DFT results

At the HSE06@PBE level, LiOH (P4/nmm, No. 129) shows a calculated minimum direct band gap of 6.234 eV.
According to HSE, CuAu-ordered GaAlN2 (P-4m2) (remark: doubtful: the result may owe much to the strain of another method's geometry) has a calculated minimum direct band gap of 4.431 eV.